Calculated properties

crystal & space group & functional & result \\
\hline
La2AgIn3 & P3m1 & DFT-PBEsol & C33 75.70 GPa; C44 47.58 GPa; νH 0.254; isotropic aggregate VP 3.795 km/s; isotropic aggregate VS 2.181 km/s; θD^el 241.5 K \\
ZrCo3Si2 & P6/mmm & DFT-PBEsol & C33 450.4 GPa; C44 127.5 GPa; νH 0.239; isotropic aggregate VP 7.503 km/s; isotropic aggregate VS 4.396 km/s; θD^el 625.8 K \\
RuPt4 & I4/m & DFT-HSE06 & C33 414.3 GPa; C44 132.2 GPa; νH 0.331; isotropic aggregate VP 4.726 km/s; isotropic aggregate VS 2.376 km/s; θD^el 323.7 K \\
Ti5In & P-62m & DFT-PBEsol & C33 215.2 GPa; C44 48.59 GPa; νH 0.308; isotropic aggregate VP 5.779 km/s; isotropic aggregate VS 3.043 km/s; θD^el 391.5 K \\
Ga4AlSb5 & I-4m2 & DFT-PBEsol & C33 80.97 GPa; C44 38.80 GPa; νH 0.253; HV (empirical estimate) 4.667 GPa; isotropic aggregate VP 4.197 km/s; isotropic aggregate VS 2.415 km/s \\
Al6P3AsSb2 & P3m1 & DFT-PBEsol & C33 139.5 GPa; C44 32.08 GPa; νH 0.273; HV (empirical estimate) 5.651 GPa; isotropic aggregate VP 5.963 km/s; isotropic aggregate VS 3.333 km/s \\
In3Sn2 & P-3m1 & DFT (LDA) & C33 58.52 GPa; C44 12.42 GPa; νH 0.441; isotropic aggregate VP 2.810 km/s; isotropic aggregate VS 0.910 km/s; θD^el 102.2 K \\
Zr2V2W3 & R-3m & DFT-PBEsol & C33 297.0 GPa; C44 55.45 GPa; νH 0.384; isotropic aggregate VP 4.702 km/s; isotropic aggregate VS 2.039 km/s; θD^el 270.8 K \\
Y4RuZn3 & P4/mmm & DFT-PBEsol & C33 102.7 GPa; C44 42.97 GPa; νH 0.295; isotropic aggregate VP 4.424 km/s; isotropic aggregate VS 2.384 km/s; θD^el 286.8 K \\
RbLiWO4 & I-4 & DFT-PBEsol & C33 23.00 GPa; C44 6.98 GPa; νH 0.280; isotropic aggregate VP 2.851 km/s; isotropic aggregate VS 1.576 km/s; θD^el 197.4 K \\
Ti4S7Te & R3m & DFT-HSE06 & C33 104.9 GPa; C44 32.07 GPa; νH 0.240; isotropic aggregate VP 4.937 km/s; isotropic aggregate VS 2.888 km/s; θD^el 347.6 K \\
CsCdYF6 & P312 & DFT-HSE06 & C33 20.84 GPa; C44 8.21 GPa; νH 0.328; isotropic aggregate VP 3.082 km/s; isotropic aggregate VS 1.559 km/s; θD^el 184.8 K \\